DFT results

RPBE run on C diffusion along the Σ5 (310)[001] symmetric tilt grain boundary in fcc Ag (remark: the same calculation in r2SCAN missed its lab check) finished: activation energy including any defect formation (along [001]) = 0.40 eV, activation energy including any defect formation (along [1-30]) = 0.65 eV, activation energy in the easiest direction minus the bulk's = -0.31 eV, activation energy in the easiest direction minus the bulk's, plus the segregation energy = -0.71 eV
r2SCAN run on wurtzite Ga0.75Sc0.25N doped with 8.33% B on the cation sites, single-domain, fully relaxed Ga32Sc12B4N48 supercell, one special quasi-random structure (remark: not checked against measurements) finished: elastic constant C11 = 274 GPa, elastic constant C12 = 128 GPa, elastic constant C13 = 113 GPa, elastic constant C33 = 269 GPa, elastic constant C44 = 80 GPa
rev-vdW-DF2 run on single-atom C adsorbate on the mixed Al+Rh termination of RhAl(110) (remark: this method missed its lab check) finished: formation energy (against CH4(g) and H2(g)) = 2.84 eV
LDA + Landauer transport run on the (21-33) twin boundary in hcp Ti (remark: the same calculation in r2SCAN missed its lab check; a lower structure may exist; may depend on the cell's size; its magnetic state is unsure) finished: specific resistance of one spin channel alone (spin up) = 4.41 fΩ m², specific resistance of one spin channel alone (spin down) = 4.41 fΩ m²
RPBE//rev-vdW-DF2 run on an adlayer of NH2 on Ru(0001), 1.02 nm² cell (remark: lies above a mixture of thinner and denser layers in rev-vdW-DF2) finished: mean formation energy per adsorbate (5.9 per nm², against NH3(g) and H2(g)) = -0.07 eV
HISS run on α-quartz SiO2 [P3221], Ir_{Si}, μ_tot(q = -3) = 2 μB, μ_tot(q = -4) = 1 μB (remark: the spin is unsure; an unsure charge correction; such values missed their lab check) finished: relaxation energy (charge -3, from the geometry of charge -4) = 1.04 eV, Huang Rhys factor (charge -3, from the geometry of charge -4) = 25, effective phonon energy (charge -3, along the -3/-4 configuration coordinate) = 31 meV, relaxation energy (charge -4, from the geometry of charge -3) = 1.07 eV, Huang Rhys factor (charge -4, from the geometry of charge -3) = 27, effective phonon energy (charge -4, along the -3/-4 configuration coordinate) = 31 meV
ωB97X-D3(BJ) run on gaseous Ru(chd)(CO)3, name: tricarbonyl(1,3-cyclohexadiene)ruthenium finished: Hirshfeld charge on the Ru atom = 0.29 e, Hirshfeld charge on the 1,3-cyclohexadiene ligand = -0.13 e, least positive Hirshfeld charge on one carbonyl ligand = -0.05 e, most positive Hirshfeld charge on one carbonyl ligand = -0.04 e
PBE0-D4//rev-vdW-DF2 run on the sublimation Ga2(NHtBu)2Cl4(s) → Ga2(NHtBu)2Cl4(g), molecular crystal, space group P21/c, 2 formula units per primitive cell (remark: the same calculation in rev-vdW-DF2 missed its lab check on differences between like compounds) finished: static sublimation energy (no vibrations) = 116.7 kJ/mol, sublimation enthalpy at 298 K = 112.8 kJ/mol, D4 dispersion part of the static sublimation energy = 116.8 kJ/mol
r2SCAN+rVV10 run on polar o-phase (Pca21) HfO2 (100) film with 3 layers of metal ions and vacuum on both sides, c as the polar axis, unpassivated (remark: the same calculation in HSE06 missed its lab check; it may have no barrier to the lower form; only metastable; the k-mesh can miss a band edge) finished: ionisation energy (from the bulk band edge, mean of both faces) = 7.59 eV
LAK ΔSCF on r2SCAN geometries run on amorphous In-Ga oxide (In:Ga = 3:1), O atom (neighbours Ga at 1.84 Å (which has 4 O), In at 2.08 Å (5 O), In at 2.13 Å (5 O); 2.16 Å from the defect) at an O vacancy (charge +2; the missing O was bonded to 4 In; nearest metals In at 2.3 Å, In at 2.3 Å, In at 2.5 Å, In at 3.0 Å and In at 3.2 Å) (remark: not checked against measurements; a learned potential made the glass; includes a lasting rearrangement of the glass; without the cell's charged background, about 0.2 eV higher per unit of positive charge) finished: core-level O 1s binding-energy shift (relative to its element's mean in the defect-free film) = 0.84 eV
r2SCAN+rVV10 run on 1T-HfS2, H_{i} finished: Bader charge of the H atom (defect charge +1) = 0.13 e, Bader charge of the H atom (defect charge -1) = -0.48 e
r2SCAN run on amorphous InGaZnO4 of low density (4.75 g/cm³), Zn atom (bonded to 4 O at 1.93 to 2.02 Å), defect-free, quenched sample 3 (remark: such values missed their lab check; a learned potential made the glass) finished: quadrupole coupling C_Q of ⁶⁷Zn = -16.1 MHz, field-gradient asymmetry η = 0.89
LAK on r2SCAN geometries run on amorphous In-Ga-Zn oxide (In:Ga:Zn = 1:3:2), Zn atom (bonded to 4 O at 1.92 to 2.00 Å), defect-free, quenched sample 3 (remark: such values missed their lab check; a learned potential made the glass) finished: quadrupole coupling C_Q of ⁶⁷Zn = 19.9 MHz
ωB97M-V//ωB97X-D3(BJ) run on gaseous Al(tBu)2, name: bis(tert-butyl)aluminium (remark: not checked against measurements) finished: vertical ionization energy = 6.40 eV, vertical electron affinity = 0.80 eV, adiabatic electron affinity = 1.15 eV, anion vertical detachment energy = 1.40 eV
ωB97M-V//ωB97X-D3(BJ) run on gaseous SCl, name: sulfur monochloride finished: change in the cation's energy on relaxing from the neutral's geometry = -0.12 eV, change in the anion's energy on relaxing from the neutral's geometry = -0.16 eV
r2SCAN run on wurtzite AlN with Ca on 16.7% of the cation sites and Si on 16.7% of the cation sites, (0001) film at -3% biaxial strain, one quasi-random Al32Ca8Si8N48 cell, single domain (remark: not checked against measurements) finished: elastic constant C11 = 348 GPa, elastic constant C12 = 155 GPa, elastic constant C13 = 100 GPa, elastic constant C33 = 332 GPa, elastic constant C44 = 80 GPa